Calculated properties

tetragonal YZrInGa (space group P4mm) was studied in AM05+SOC (remark: doubtful: it includes the strain energy of another functional's geometry), where its energy of formation equals -0.49 eV per atom.